Simulation summary

aluminum chloride (AlCl3) (space group C2/m), two-dimensional crystal, 3 layers; r2SCAN+D3(BJ); hole effective mass (harmonic mean over directions) 1.820 mₑ
N-melilite La2Si3N4O3; GGA-PBEsol; hole effective mass (harmonic mean over directions) 1.358 mₑ
Zn5S3SeTe (space group Imm2); LDA (remark: doubtful); hole effective mass (harmonic mean over directions) 0.479 mₑ
matlockite-type CaFCl; PBE+D4 (remark: doubtful); hole effective mass (harmonic mean over directions) 5.783 mₑ
SnHfO3 (space group R-3), sheet, 1 layer; r2SCAN+rVV10; hole effective mass (harmonic mean over directions) 1.647 mₑ
cadmium aluminum selenide (CdAl2Se4) (space group C2); mBJ (remark: doubtful); hole effective mass (harmonic mean over directions) 2.281 mₑ
In3GaSe2S2 (space group Pm); r2SCAN+D3(BJ); hole effective mass (harmonic mean over directions) 0.309 mₑ; In3GaSe4–In3GaS4 mixing energy (Pm endmembers as reference) 6.233 meV per atom
Cd5ZnSe3Te3 (space group Cm); AM05; hole effective mass (harmonic mean over directions) 0.177 mₑ
pyrochlore bismuth stannate (space group Fd-3m); rSCAN; hole effective mass (harmonic mean over directions) 3.402 mₑ
Sn3MgO4 (tin magnesium oxide) (space group Amm2); vdW-DF; hole effective mass (harmonic mean over directions) 0.937 mₑ
Zn5Se4Te (space group R3m); LDA; hole effective mass (harmonic mean over directions) 0.237 mₑ; shear modulus (VRH average) 29.38 GPa; Hill Young's modulus E_H 76.94 GPa; elastic stiffness coefficient c11 114.3 GPa; elastic stiffness coefficient c12 47.09 GPa
Zn5S4Te (space group I-4m2); LDA; hole effective mass (harmonic mean over directions) 0.444 mₑ; shear modulus (VRH average) 33.81 GPa; Hill Young's modulus E_H 88.65 GPa; elastic stiffness coefficient c11 135.5 GPa; elastic stiffness coefficient c12 37.28 GPa
ZnIn2Te2Se2 (space group Fmm2); rSCAN; hole effective mass (harmonic mean over directions) 0.253 mₑ
InAl2P2As (space group P3m1); GGA-PBEsol; hole effective mass (harmonic mean over directions) 0.224 mₑ; shear modulus (VRH average) 37.65 GPa; Hill Young's modulus E_H 96.61 GPa; elastic stiffness coefficient c11 130.9 GPa; elastic stiffness coefficient c12 48.30 GPa
WMoS2Se2 (space group Cm), two-dimensional crystal, 1 layer; GLLB-SC; hole effective mass (harmonic mean over directions) 0.521 mₑ
strontium plumbate (SrPbO3) (space group Cmcm); LDA; hole effective mass (harmonic mean over directions) 1.833 mₑ